We ran r²SCAN+U on monoclinic HfTi3O5 [Cm, #8] and found that its volume per atom is 11.9 Å3/atom.
We ran r2SCAN on tetragonal RuSi2O6 [P42/mnm, #136] and found that its volume per atom is 8.7 Å3/atom.